Crystal; Space group; System; Theory; Remark; ¹H principal hyperfine coupling constant (smallest in magnitude) [MHz]; ¹H principal hyperfine coupling constant (intermediate in magnitude) [MHz]; ¹H HFC Azz (principal value of largest magnitude) [MHz]
rutile GeO₂; P4₂/mnm, #136; complex of N substituting for O and the H interstitial, charge +1, spin 1/2, about Cs symmetry, nucleus: H with 1 O at 0.99 Å, part of the defect, 2.85 Å from the atom with the most spin; HSE06; -; -1.86; -2.20; 6.85
β-Si₃N₄; -; complex of a vacant N site and the H interstitial, charge -1, spin 1/2, on the N site with 3 Si at a mean 1.74 Å, about C1 symmetry, nucleus: H with 2 Si at 1.58 to 1.71 Å, part of the defect, 1.58 Å from the atom with the most spin; HSE06; this charge is never the stable one; 7.28; 22.2; 34.7